Computed values

crystal & space group & case & functional & result \\
\hline
CdHgZnS$_{3}$ & Pmm2, No. 25 & neutral Cd on the Zn site (site 1 of 2), 24-atom host supercell & r2SCAN meta-GGA & mean outward shift of the defect site's first shell of neighbours 0.157 Å; largest shift of a host atom 0.165 Å \\
NbCoAl$_{5}$ & P4/mmm, No. 123 & - & DFT-LDA & density of states within about 0.4 eV of the Fermi level 0.508 states/eV per atom \\